First-principles data

1. Co substituting for Ni at the Σ3 (111)[1-10] symmetric tilt grain boundary in CsCl-type NiAl, 1.76 solute atoms per nm²: DFT (PBEsol) (remark: not checked against measurements) ΔE_seg, most stable site, referenced to the like site in bulk NiAl (negative for binding) -0.04 eV